DFT results

Within r²SCAN+rVV10, La3YBi4 in Cmmm is found to have an electronic density of states near the Fermi level (within about 0.2 eV) of 0.099 states/eV per atom.

CaMgRh2N2 in Fmmm was studied in AM05, where its electronic density of states near the Fermi level (within about 0.4 eV) equals 0.408 states/eV per atom.

Ta2V2CN in Imm2 was studied in r2SCAN, where its V/N equals 12 Å^3/atom.

Within r2SCAN, Be3Fe in P4/mmm (remark: not the ground state) is found to have a V/N of 9 Å^3/atom.